First-principles data

## bare Cu(111) surface, surface Cu atom (bonded to 9 Cu, and to F of the adsorbate; 0.1 Å above the adsorbate-free surface's top heavy atom) beside intact adsorbed AlMe2F, coverage 1.14 per nm²
r2SCAN on r2SCAN+rVV10 geometries results
ground-state partial charge on Cu from Bader analysis: 0.13 e
Q_Bader of Cu (final state, incl. core-hole charge): 0.64 e